DFT results

Q: What does r2SCAN give for cubic Ho3InN (space group #221)?
A: The volume-specific absorption cross-section σ_abs/V of a small sphere in H₂O (400–700 nm) is 14 μm²/μm³ and the volume-specific absorption cross-section σ_abs/V of a small sphere in H₂O (700–1350 nm) is 1.7 μm²/μm³.

Task: estimate the r2SCAN result for orthorhombic La5CoZn2 (space group #55).
Answer: volume-specific absorption cross-section σ_abs/V of a small sphere in H₂O (400–700 nm) 18 μm²/μm³ and volume-specific absorption cross-section σ_abs/V of a small sphere in H₂O (700–1350 nm) 4.6 μm²/μm³

Task: estimate the r2SCAN result for orthorhombic Nb12IrPt3 (space group #47).
Answer: volume-specific absorption cross-section σ_abs/V of a small sphere in H₂O (400–700 nm) 9.4 μm²/μm³ and volume-specific absorption cross-section σ_abs/V of a small sphere in H₂O (700–1350 nm) 2.9 μm²/μm³

Task: estimate the r2SCAN result for monoclinic Sc5Se2 (space group #15).
Answer: volume-specific absorption cross-section σ_abs/V of a small sphere in H₂O (400–700 nm) 24 μm²/μm³ and volume-specific absorption cross-section σ_abs/V of a small sphere in H₂O (700–1350 nm) 7.8 μm²/μm³